Calculated properties

Crystal & Symmetry & Case & Theory & Remark & Result \\
\hline
AgCuIn$_2$TeS$_3$ & Cm, No. 8 & - & DFT-HSE06 & - & calculated E$_g$ 0.83 eV \\
ordered W$_{0.5}$Mo$_{0.5}$S$_{0.5}$Te$_{1.5}$ & Pm, No. 6 & neutral point defect $\mathrm{V_{S}}$ (next to 2 Mo and 1 W), vs. pure elements, 24 atoms/cell & SG4 & doubtful: it includes the strain energy of another functional's geometry & defect formation enthalpy ΔH$_f$ 3.77 eV \\
ordered Ga$_{0.25}$Al$_{0.75}$As & P3m1, No. 156 & neutral point defect $\mathrm{Al_{As}}$ (site 4 of 4), 32 atoms/cell & DFT-HSE06 & - & calculated gap between the highest occupied and lowest unoccupied levels 0.000 eV \\
CsAgTeS$_3$ & P2$_1$/c, No. 14 & point defect $\mathrm{Mg_{Ag}}$, 1 out of 4 & DFT-PBEsol & doubtful & ΔE$_{sub}$ -1.80 eV \\
6R-tantalum diselenide & - & point defect $\mathrm{Pb_{Ta}}$ (site 2 of 2), 1 out of 8 & DFT-r2SCAN & doubtful: it includes the strain energy of another functional's geometry & ΔE$_{sub}$ 3.70 eV \\
ordered AgInSe$_{0.5}$Te$_{1.5}$ & C2, No. 5 & point defect $\mathrm{I_{Te}}$ (site 1 of 2), 8.33% I-doped & DFT-HSE06 & - & calculated largest energy gap near the Fermi level 0.821 eV; calculated gap between the highest occupied and lowest unoccupied levels 0.000 eV \\
ordered Hf$_{0.5}$Zr$_{0.5}$Sb$_{0.5}$As$_{0.5}$ & P6$_3$mc, No. 186 & neutral point defect $\mathrm{Sb_{As}}$, 32 atoms/cell & DFT-HSE06 & - & electronic DOS in a window of about ±0.4 eV centered on the Fermi energy 0.245 states/eV per atom \\
Sc3RhPd2Ga3 & P-62m & (10-10) surface, 6.3 Å film & BEEF-vdW & doubtful: it includes the strain energy of another functional's geometry & surface energy σ 1.54 J/m^2 \\
Ti$_6$Ir$_7$Al$_{16}$ & Fm-3m, No. 225 & neutral point defect $\mathrm{O_{i}}$, 29 atoms/cell & DFT-PBEsol & doubtful & electronic DOS in a window of about ±0.4 eV centered on the Fermi energy 0.478 states/eV per atom \\
LiBaBiI$_3$Cl$_3$ & P1, No. 1 & - & DFT-r2SCAN & - & θ$_D$^el 130.5 K \\
BaAgBi & P-6m2, No. 187 & (11-20) surface plane, t$_{film}$ = 9.7 Å & DFT-HSE06 & - & VBM depth below vacuum 3.33 eV \\
MgC2 & P42/mnm & Cu substituting for Mg, 1 in 16 & DFT-PBEsol & - & ΔE$_{sub}$ 3.01 eV \\